Simulation summary

TS1 (In(OH)F(H2O)-NHIn(OH)2(H2O) + HCl, In–N cleavage, InN cluster model, aq.), 3 further explicit waters, etchant at 1 mol/L, its parts already together, a path on which the metal first binds the new group; at this point: In-Cl forms | B3LYP-D4/C-PCM | In–N distance to the leaving group: 2.180 Å | imaginary frequency magnitude: 48 1/cm | length of the forming In–Cl bond: 3.411 Å | ∠(incoming group···central atom–leaving group): 144 degrees
atomic Al adsorbed on Al/Ir-terminated IrAl(110) | rev-vdW-DF2 | shortest interfacial Al–Ir bond, adsorbate Al to surface Ir: 2.41 Å | shortest Al_ads–Al_surf distance: 2.87 Å
gaseous InH3(NHMe2), name: (dimethylamine)trihydridoindium | ωB97M-V//ωB97X-D3(BJ) (remark: the ion is at best metastable) | In 5p character of the excess-electron orbital in the fragmented anion: 74 % | In 5s character of the excess-electron orbital in the fragmented anion: 13 % | H 1s character of the excess-electron orbital in the fragmented anion: 10 % | square root of the mean-square radius of the fragmented anion's excess-electron orbital: 2.2 Å
Mg-Ta co-doped wurtzite GaN with 33.3% Mg and 16.7% Ta on the cation sites, zero pressure, one Ga24Mg16Ta8N48 SQS, single-domain state | r²SCAN+rVV10 (remark: this method missed its lab check) | d33: 13.7 pm/V | d31: -4.7 pm/V | d15: -2.8 pm/V | thin-film piezoelectric coefficient d33,f along c, substrate-clamped: 8.93 pm/V
diamond cubic Si [Fd-3m], interstitial N next to interstitial O, charge 0, spin 1/2, about Cs symmetry, nucleus: Si with 4 Si at 2.36 to 2.43 Å, 5.63 Å from the atom with the most spin | DD-PBE0 on HSE06 geometries (remark: this charge is never the stable one; the isotropic part lacks core polarization) | isotropic hyperfine constant a(²⁹Si): -82.6 MHz | ²⁹Si dipolar hyperfine coupling T (A∥ = a_iso + 2T): -5.44 MHz
Mo [Im-3m], kink in the [001]-oriented step on the (110) surface, Mo atom with coordination number 7 (cutoff 3.25 Å) on the unreconstructed (10 5 -1) vicinal surface, kink spacing 7.8 Å, terrace width 6.6 Å | DFT-PBEsol | displacement Δz from the ideal bulk site along the outward normal of the vicinal surface: -0.24 Å | mean bond strain with respect to the bulk crystal: -4.0 % | occupied d-band center relative to the Fermi level: -2.13 eV
interstitially dissolved F at the Σ3 (111)[1-10] symmetric tilt grain boundary in CsCl-type RuAl, boundary loaded with 3.24 solute atoms per nm² | DFT-r2SCAN | closest F-Al approach: 2.04 Å | Bader-analysis charge state of the fluorine solute (negative = electrons gained): -0.96 e | additional expansion perpendicular to the boundary plane vs. the clean boundary: 0.07 Å
the fcc Au(111) / fcc Cu(111) junction, listed from the bottom up, matched at 3:4 surface cells, strained by up to 0.1%, each crystal's close-packed rows turned from the last one's by 30° | RPBE (remark: the same calculation in r2SCAN missed its lab check; an idealized interface) | work of adhesion of Cu on Au: 1.48 J/m2
monoclinic ZrO2(-111), hydroxylated (4.5 bridging OH per nm²), MoCl5 adsorbed, surface cell area 1.33 nm², p = 10 Pa | transition-state theory on optB88-vdW//r²SCAN+rVV10 (remark: not checked against measurements; includes a rearrangement of the surface) | base-10 logarithm of the equilibrium fractional coverage of the intact adsorbate at 250 °C, without reactions: 0.0
a-InGaZnO4 cooled at a rate of 270 × 10¹² K/s, Ga atom (bonded to 4 O; 3.32 Å from the defect) at an O vacancy (charge +2; the missing O was bonded to 1 In, 1 Ga and 2 Zn; nearest metals Ga at 2.2 Å, In at 2.4 Å, Zn at 2.7 Å, Zn at 2.9 Å and Ga at 3.3 Å) | LAK on r²SCAN geometries (remark: such values missed their lab check; a learned potential made the glass) | NQCC C_Q for Ga-71: 10.7 MHz
theta-Al2O3, F on the O site next to an O vacancy (F_O–V_O), minimum-energy configuration at every charge state | DFT-r2SCAN (remark: not checked against measurements) | relaxation volume for q = -1, EF at the VBM: 3.0 Å³ | defect relaxation volume in charge state -1 at EF = E_CBM: -4.2 Å³ | formation energy shift per percent of tensile biaxial (001) strain, q = -1, at EF = EV: -120 meV/% | ∂E_form/∂ε for [100] uniaxial loading with free lateral relaxation, tensile strain positive, charge -1, Fermi energy at the VBM: -19 meV/%
GaMe3 adsorbed on Si0.5Ge0.5(100), with OH on each dimer's Si and H on its Ge, on alternate sides of the row, molecular adsorption, coverage 0.82 nm⁻² | HSE06-D3//r²SCAN+rVV10 (remark: not checked against measurements; one random arrangement of the alloy) | E_slab+ads − E_slab − E_ads,free: -1.04 eV